Simulation summary

Within r2SCAN with HSE06 band edges, a substitutional Si impurity at the vanadium site in V2Te2O9 (P21/c) (4e site at (0.29, 0.54, 0.26), most favorable growth conditions for the defect) is found to have a ΔEf(q = +2) with the Fermi energy at the VBM of 1.88 eV, a ΔEf(q = 0) with the Fermi energy at the VBM of 2.54 eV and a ΔEf(q = -1) with the Fermi energy at the VBM of 3.81 eV.
Within r2SCAN + SOC, Fe2GaSi (P4/mmm) is found to have a MCA constant of -0.021 MJ/m³ and a magnetocrystalline anisotropy energy of -0.0029 meV per magnetic atom.
AuGaS2 (Cc) was studied in r2SCAN, where its square root of the a-axis mean-square displacement of S at 298 K equals 0.102 Å, its S rms displacement from equilibrium along b, ⟨u_b²⟩^(1/2), at 298 K equals 0.110 Å and its rms displacement of S along c at 298 K equals 0.115 Å.
SrSiO3(10-1) with a LaSeF(0001) overlayer was studied in r2SCAN+rVV10, where its work of interfacial separation equals 0.96 J m-2, its shortest film–substrate distance equals 2.26 Å and its interfacial dipole equals 1.03 eV.
Cu2CdGeSeS3 (Cm) was studied in GW (G0W0@r2SCAN), where its computed bandgap energy equals 1.4 eV.
Co2Pt2GeSi (P4mm) was studied in r2SCAN + SOC, where its MCA constant equals 0.41 MJ/m³, its magnetocrystalline anisotropy energy equals 0.10 meV per magnetic atom, its magnetocrystalline anisotropy field μ₀H_A equals 3.9 T, its magnetic hardness parameter κ equals 2.74 and its upper bound on (BH)_max equals 14 kJ/m³.
RbFeIO6 (P312) was studied in r2SCAN, where its DOS effective mass md* of the conduction band equals 17 mₑ, its effective density of states in the conduction band at 300 K equals 1.7e+21 cm⁻³, its energy of the next same-spin conduction band above the lowest conduction band equals 0.00 eV, its energy separation to the opposite-spin conduction band minimum equals 0.31 eV, its mh* equals 4.7 mₑ and its m*_DOS,h equals 5.9 mₑ.
Eu2O(OH)2 (P-3m1) was studied in r2SCAN+U, where its Curie point equals 58 K, its mean-field ordering temperature equals 87 K, its Weiss constant θ equals 87 K, its magnon band width equals 8.4 meV, its spin stiffness D equals 8.7 meV Å² and its exchange stiffness A equals 0.52 pJ/m.